DFT results

| compound | case | functional | remark | result |
|---|---|---|---|---|
| antipolar orthorhombic (Pbca) ZrO2 with Si on 6.25% of the cation sites, with the dopants filling adjacent cation planes in turn, normal to the polar phase's b axis | stress-free, Zr30Si2O64 cell | r²SCAN+rVV10 | - | average effective coordination number of Si 4.8; average bond length of Si 1.763 Å; average effective coordination number of Zr 6.7; average bond length of Zr 2.144 Å; average effective coordination number of O 3.1; average bond length of O 2.097 Å |
| tetragonal (P42/nmc) HfO2 with Si on 6.25% of the cation sites | clamped to the polar phase's (001) plane at +3% biaxial strain, in its own lowest orientation, one quasi-random Hf30Si2O64 cell | r²SCAN+rVV10 | the tetragonal cell is distorted, and is tetragonal only on average | average effective coordination number of Si 4.0; average bond length of Si 1.678 Å; average effective coordination number of Hf 6.1; average bond length of Hf 2.119 Å; average effective coordination number of O 2.9; average bond length of O 2.065 Å |
| polar o-Hf0.5Zr0.5O2 with 6.25% of the cations replaced by Si | clamped to the polar phase's (111) plane at -1% biaxial strain, in its own lowest orientation, one quasi-random Hf15Zr15Si2O64 cell | r²SCAN+rVV10 | - | average effective coordination number of Si 5.3; average bond length of Si 1.794 Å; average effective coordination number of Hf 6.3; average bond length of Hf 2.107 Å; average effective coordination number of Zr 6.5; average bond length of Zr 2.129 Å |